LAK on r2SCAN geometries run on InGaZnO₄ in the amorphous state, O atom (bonded to 1 In, 1 Ga and 2 Zn; 3.50 Å from the defect) at interstitial H (charge -1; as a hydroxyl; nearest metals Ga at 2.4 Å, Ga at 2.5 Å, Zn at 2.8 Å, Ga at 2.9 Å and Ga at 3.1 Å) (remark: such values missed their lab check; a learned potential made the glass; metals trap two of the electrons, and in HSE06 such forms are almost never as stable as charge +1) finished: nuclear quadrupole coupling constant C_Q of ¹⁷O = -2.66 MHz
RPBE run on Ni occupying Al sites at the coincidence-lattice interface of NiAl(110) against Ta-terminated TaN(0001) (WC structure), 13:20 surface-cell coincidence at 16.1° rotation, TaN strained by 1.5% and -0.6%, one antisite atom per 1.51 nm² (remark: the same calculation in r2SCAN missed its lab check; an idealized interface, with no sites tried inside the TaN; the conductor would break within itself first) finished: ΔW_sep per antisite (Rice–Wang), antisite on the TaN fracture surface, negative if embrittling = 1.46 eV
PW6B95-D3(BJ)//ωB97X-D3(BJ) run on product complex of the gas-phase protolysis Rh(acac)(cod) + N2H4 → Rh(NH2NH)(cod) + Hacac, singlet; Hacac: acetylacetone (enol), acac: acetylacetonate, cod: 1,5-cyclooctadiene (remark: not checked against measurements) finished: ΔH(298 K) relative to separated reactants = 62.4 kJ mol⁻¹
rev-vdW-DF2 run on substitutional Ti at the Mo site 0.6 Å below the Si-terminated Mo₃Si(110) surface (remark: this method missed its lab check on pure metals) finished: substitutional energy of Ti at the Mo site (μ_Ti and μ_Mo from the pure solids) = -1.11 eV, E_seg (vs. equivalent site 4.1 Å deep, negative when this site is preferred) = -0.26 eV
r2SCAN+rVV10 run on Pca2₁ HfO₂ with 9.38% Ti on the cation sites, stress-free, one SQS (Hf₂₉Ti₃O₆₄), homogeneous switching, polar layers become spacers and spacers become polar finished: V‡ per cation site = 34.64 Å^3, calculated E_g (at the transition state) = 3.8 eV
HSE06 run on 4H-SiC, Sr substitutional on C (SrC), at the 2a Wyckoff position with 4 Si nearest neighbours, average distance 1.89 Å (remark: the host's gap may be too narrow) finished: transition level (4+/3+) above E_v = 0.59 eV, transition level (4+/3+) below E_c = 2.55 eV
scalar-relativistic r2SCAN run on two-atom system of uncharged N and Ca in free space, for the lowest-energy unrestricted determinant found finished: number of unpaired electrons (n_α − n_β) at r = 0.35 Å = 1, number of unpaired electrons (n_α − n_β) at r = 0.4 Å = 1, number of unpaired electrons (n_α − n_β) at r = 0.45 Å = 1, number of unpaired electrons (n_α − n_β) at r = 0.6 Å = 1, number of unpaired electrons (n_α − n_β) at r = 0.7 Å = 1, number of unpaired electrons (n_α − n_β) at r = 0.8 Å = 1
r2SCAN+rVV10 run on 180° domain wall of (110) orientation in HfO₂ in its polar orthorhombic Pca2_1 structure, with the tetragonal pattern reversed and the polar layers in register (remark: not checked against measurements) finished: calculated E_g (of a single domain, on the supercell's k-mesh) = 5.0 eV, calculated E_g (with the walls, on the supercell's k-mesh) = 5.0 eV, valence band edge relative to the single-domain value = -0.02 eV, E_c − E_c(single domain) = -0.05 eV
RPBE + transition-state theory with r2SCAN vibrations run on Ni₂Si (Pnma), Ni-Si divacancy (remark: the same calculation in r2SCAN missed its lab check on diffusion in compounds; a lower path may exist) finished: base-10 logarithm of the b-axis defect diffusivity in cm²/s at 300 °C = -10.8
LAK + Landauer transport run on Ta replacing Si at the (011) twin boundary of C54-type TiSi₂, solute loading 0.88 atoms nm⁻², a the shortest axis, c the longest (remark: the same calculation in r2SCAN missed its lab check on pure metals' clean boundaries; may not be converged) finished: ΔRA relative to the clean boundary = 0.265 fΩ m², area-normalized resistance = 1.08 fΩ m², mean electron reflection probability = 39.9 %, Landauer conductance per unit area = 0.3697 ×10¹⁵ S/m²
transition-state theory on ωB97M-V//r2SCAN+rVV10 run on otherwise hydrogen-covered AlN(0001) surface, reaction NH2* + H* → NH* + H2(g) (elimination from an adsorbed fragment; the group's H leaves with the other site's H) at two neighbouring top atoms (Al-NH2 and Al-H), θ_H = 0.75 ML, cell area 1.00 nm² (remark: not checked against measurements; the surface rearranged as it relaxed) finished: log10 of the rate constant in s⁻¹ at 1100 °C = 7.6, log10 of the rate constant in s⁻¹ at 1350 °C = 8.4, log10 of the rate constant in s⁻¹ at 1600 °C = 9.1
vdW-DF2 run on COS on clean NiAl(110), non-dissociative adsorption, θ = 1.08 nm⁻² (remark: the same calculation in r2SCAN+rVV10 missed its lab check; at best metastable, as a reacted form is lower in r2SCAN+rVV10) finished: adsorption energy, negative when adsorption is favourable = -0.26 eV
rev-vdW-DF2 run on Nb(CH₃NCH₂) adspecies on the Si termination of NbSi₂(101̄2) (remark: this method missed its lab check) finished: ΔE_f [Nb(s), CH₄(g), NH₃(g), H₂(g) reference] = 1.28 eV
HSE06 on r2SCAN+rVV10 geometries run on Nb/N co-doped o-Hf₀.₅Zr₀.₅O₂ (nonpolar Pbcn, Nb on 6.25% of cation sites, N on 3.12% of anion sites), stress-free, Hf₁₅Zr₁₅Nb₂O₆₂N₂ SQS supercell, one configuration (remark: not checked against measurements) finished: highest occupied state relative to that of the ferroelectric Pca2_1 phase (anion alignment) = -0.10 eV, CBO with respect to the polar Pca21 phase, aligned at the anions = 0.19 eV
r2SCAN on r2SCAN+rVV10 geometries run on Si(111), with one Cl on each top Si atom, surface Si atom (bonded to 3 Si, and to C of the adsorbate; 2.0 Å below the adsorbate-free surface's top heavy atom) beside reacted InMe3 (split into C2H6ClIn (with Cl from the slab, with no bond to the surface) and CH3 (on Si)), coverage 0.87 per nm² (remark: other products may be lower) finished: initial-state Bader charge of Si (no core hole) = 1.04 e, Si Bader charge (core-hole state, incl. hole charge) = -0.73 e
B3LYP-D4/C-PCM run on second transition state (TS2) on the pathway in which HF₂⁻ attacks TaO(OH)₂-OTaO(OH)₂ (a cluster representing Ta₂O₅) in water and breaks its Ta–O bond, 3 further explicit waters, etchant at 1 mol/L, a path on which the metal first binds the new group; at this point: Ta-F forms and H transfer finished: Ta-O bond distance (bond to the leaving group) = 1.922 Å, magnitude of the imaginary wavenumber = 61 cm^-1, length of the forming Ta–F bond = 3.278 Å, ∠(forming bond, bond to LG) = 72 deg
r2SCAN+rVV10 run on wurtzite GaN with Be on 16.7% of the cation sites and Sn on 16.7% of the cation sites, stress-free, one quasi-random Ga32Be8Sn8N48 cell, single domain (remark: not checked against measurements) finished: stress-form piezoelectric constant (e33) = 0.88 C/m2, stress-form piezoelectric constant (e31) = -0.44 C/m2, stress-form piezoelectric constant (e15) = -0.28 C/m2, e31,f = -0.68 C/m2
r2SCAN-D4//ωB97X-D3(BJ) run on the gas-phase ion-pair formation e⁻ + IrHF2 → IrF2⁺ + H⁻ + e⁻ (remark: not checked against measurements) finished: thermochemical threshold E_th(0 K) = 12.59 eV
r2SCAN+rVV10 run on w-Al₀.₆₇Sc₀.₃₃N:La with La at 8.33% of cation sites, (0001) film, ε_xx = ε_yy = -1%, single SQS cell (Al₂₈Sc₁₆La₄N₄₈), single ferroelectric domain (remark: not checked against measurements) finished: stress-form piezoelectric constant (e33) = 2.17 C/m2, stress-form piezoelectric constant (e31) = -0.64 C/m2, stress-form piezoelectric constant (e15) = -0.52 C/m2, e31,f = -1.79 C/m2
harmonic transition-state theory on r2SCAN+rVV10//rev-vdW-DF2 run on surface reaction SiCl₃N(C(CH₃)(NCH₃))(CH₃)(ads) → SiCl₂N(C(CH₃)(NCH₃))(CH₃)(ads) + Cl(ads) on RuSi(110) (CsCl structure type, Ru/Si termination) (remark: the same calculation in rev-vdW-DF2 missed its lab check on barriers; an adsorbed state has a lower form, perhaps behind a barrier; a lower, chelated state may have been missed) finished: log10 of the forward rate constant in s⁻¹ at 200 °C = 3.4, log10 of the forward rate constant in s⁻¹ at 300 °C = 4.9, log10 of the forward rate constant in s⁻¹ at 400 °C = 6.0
scalar-relativistic r2SCAN run on two-atom system of uncharged P and Cl in free space, for the lowest-energy unrestricted determinant found finished: number of unpaired electrons (n_α − n_β) at r = 0.15 Å = 0.00, number of unpaired electrons (n_α − n_β) at r = 0.2 Å = 0.00, number of unpaired electrons (n_α − n_β) at r = 0.25 Å = 0.00, number of unpaired electrons (n_α − n_β) at r = 0.3 Å = 0.00, number of unpaired electrons (n_α − n_β) at r = 0.35 Å = 0.00, number of unpaired electrons (n_α − n_β) at r = 0.8 Å = 2
LAK on r2SCAN geometries run on β-Ga₂O₃ (C2/m) with substitutional Hf_Ga at a concentration of 1.6×10²¹ cm⁻³ (4.17% of Ga sites), periodic supercell, dopant charge state q = 0, site next to 6 O, undoped r2SCAN cell parameters, site point group m, SOC not included (remark: the same calculation in HSE06 missed its lab check) finished: rigid-band electron optical mass along [100] of the dopant-free host at the same carrier concentration = 0.498 m_e, b-axis optical mass m*_opt (undoped host, rigid bands, same electron concentration) = 0.478 m_e, m_opt along c* of the pristine host under rigid-band electron doping to the same carrier concentration = 0.475 m_e
r2SCAN+rVV10 run on HfF₄(100) with an extra HfF₄ formula unit, reaction Hf(acac)2* + F* + Hacac(g) → Hf(acac)3* + HF(g) at the added Hf atom (originally bonded to 6 F), periodic surface cell, 1.52 nm² in area (remark: not checked against measurements; a state may be metastable; crowded by its periodic images) finished: ΔE_rxn for the ligand-uptake step = -0.31 eV
HSE06 (relaxed in HSE06) run on O-site F in amorphous In-Zn mixed oxide ([In]:[Zn] = 2:1), O position with first-shell In at 2.05, 2.11, 2.13 Å in the undefected host, E_F at the CB minimum, (1/2)F₂ and (1/2)O₂ as energy references (remark: a learned potential made the glass; not checked against measurements; one site in one model) finished: ΔE_f (charge +1) = -1.21 eV, ΔE_f (charge -1) = -0.20 eV
optB88-vdW//r2SCAN+rVV10 run on amorphous WO₃ with an OH density of 4.1 nm⁻², as a model of native W oxide, dichlorobis(cyclopentadienyl)hafnium adsorbed, 1.46 nm² of surface per supercell (remark: not checked against measurements; one patch of a glass that a learned potential made) finished: adsorption energy for molecular (undissociated) adsorption, negative if favourable = -1.16 eV
B2GP-PLYP-D3(BJ)//ωB97X-D3(BJ) run on the gas-phase ion-pair formation e⁻ + RhH(PF3)4 → RhH(PF3)3⁺ + PF3⁻ + e⁻ (remark: not checked against measurements) finished: thermochemical threshold E_th(0 K) = 10.51 eV
ωB97M(2)//PBE0-D3(BJ) run on gas-phase reaction Pt(CH3)3Cp → Pt(CH3)3 + Cp (remark: not checked against measurements; far from the other functionals) finished: reaction enthalpy Δ_rH at T = 298 K = 344.0 kJ mol⁻¹
HSE06 run on interstitial O₂ molecule in a-InGaO with In:Ga = 1:1, averaged over sites neighbouring voids (remark: a learned potential made the glass; not checked against measurements, and a related check on crystals missed) finished: correlation energy U = 0.21 eV
r2SCAN+rVV10//rev-vdW-DF2 run on reaction Ir(CH2CHCHCH2)(Cp)* + H* → Ir(CH2CHCHCH2)* + CpH* on Ir(211) (remark: this method puts whole depositions too far uphill) finished: reaction energy relative to isolated adsorbed species, without coadsorbate interactions = -1.54 eV
LAK ΔSCF on r2SCAN geometries run on amorphous ternary oxide containing gallium and zinc in a mole ratio of 5 to 1, Ga atom (with a share of the trapped electrons; neighbours O at 1.94, 1.96, 1.96 and 1.98 Å; nearest metal Ga at 2.58 Å; 1.76 Å from the defect) at an O vacancy (charge 0; the missing O was bonded to 2 Ga and 1 Zn; nearest metals Ga at 1.6 Å, Ga at 1.8 Å, Zn at 2.5 Å, Ga at 3.0 Å and Ga at 3.3 Å) (remark: not checked against measurements; a learned potential made the glass) finished: XPS chemical shift ΔE_b of the Ga 2p level relative to its mean in the defect-free film = -0.32 eV
r2SCAN-D4//ωB97X-D3(BJ) run on GeI₂⁺ + Br + 2e⁻ channel in electron ionization of gaseous GeBrI₂ (remark: not checked against measurements) finished: thermochemical threshold E_th(0 K) = 10.68 eV
RPBE ΔSCF on r2SCAN+rVV10 geometries run on adsorbate-free Ru(0001), C atom (in C4H11OSi; bonded to 3 H and Si) of reacted SiMe3(OEt) (split into C4H11OSi (on Ru) and CH3 (on Ru)), adsorption density 0.99 nm⁻² (remark: its lab check passed, but had no case like this; other products may be lower) finished: C 1s core-electron binding energy (CEBE) from E_F on a scale anchored to one measured line = 283.44 eV